Simulation summary

r2SCAN+rVV10 gives an adsorbed palladium cluster of 3 atoms on clean TiN(100) (most stable isomer lying flat on the surface) a shortest Pd-Pd distance within the cluster of 2.72 Å, a shortest distance to a surface N atom of 2.04 Å, a net Bader charge on the cluster of -0.79 e, a net Hirshfeld spin moment on the cluster of 0.0 μB and an adhesion energy against the free cluster frozen in this shape (positive if bound) of 6.32 eV.

r2SCAN+rVV10 predicts that Pd_6 on single-layer MoS2 (energetically preferred 3D or upright adsorption geometry) has a shortest Pd-Pd distance within the cluster of 2.57 Å, a shortest distance to a surface S atom of 2.24 Å, a net Bader charge on the cluster of 0.56 e, a net Hirshfeld spin moment on the cluster of 0.0 μB and an adhesion energy against the free cluster frozen in this shape (positive if bound) of 6.85 eV.